Computed values

BaPbCu4O4 in I-4m2 / PBEsol+U (remark: doubtful: it includes the strain energy of another functional's geometry) / ΔH_mix relative to BaCu₂O₂ (I41/amd) and PbCu₂O₂ (I41/amd): -6.601 meV atom⁻¹